First-principles data

NbAs in I41md, free-standing 0.59 nm thick (001) film, 4 atomic layers, unlike faces with the top one Nb-terminated, 300 K, current along the less conductive in-plane <100> axis by r²SCAN (remark: not checked against measurements; magnetic here, unlike the bulk, perhaps spuriously) -> width-normalized ballistic conductance at ΔEF = -0.2 eV 3.75 G₀/nm, width-normalized ballistic conductance at ΔEF = -0.1 eV 2.96 G₀/nm, width-normalized ballistic conductance at ΔEF = +0.1 eV 2.01 G₀/nm, width-normalized ballistic conductance at ΔEF = +0.2 eV 2.35 G₀/nm
individual Ir adatom on a one-atom-thick Pt overlayer lattice-matched to its Ir(111) substrate by RPBE (remark: the same calculation in r2SCAN+rVV10 missed its lab check on metal adatoms; functionals disagree on its spin; the added element's arrangement is assumed) -> adsorption energy referenced to the isolated gas-phase atom (negative if bound) -3.642 eV
wurtzite GaN with Hf on 12.5% of the cation sites and compensating vacancies on 4.17% of the cation sites, stress-free, one quasi-random Ga40Hf6N48 cell, uniform polarization reversal through the layered hexagonal structure by DFT-LDA (remark: not checked against measurements) -> activation barrier for ferroelectric switching 301.4 meV per formula unit, energy difference between the reversed and initial states at fixed dopant positions 0.5 meV per formula unit, spontaneous polarization Ps (half the switched charge along c) 123.4 μC cm⁻²
[Ba(H₂PO₄)(H₂O)₈]⁺(aq), tricapped trigonal prismatic, singlet, ligand bound by 1 phosphoryl O, protonated at phosphoryl O ×2; ligand, in any protonation state: phosphate by B3LYP-D4/C-PCM with 12 explicit outer waters -> average Ba–O bond distance for coordinated phosphoryl groups 2.783 Å, mean Ba–O(H2O) bond length 2.917 Å, number of hydrogen bonds accepted from the solute by outer-shell water molecules 14, number of hydrogen bonds donated to the solute by outer-shell water molecules 7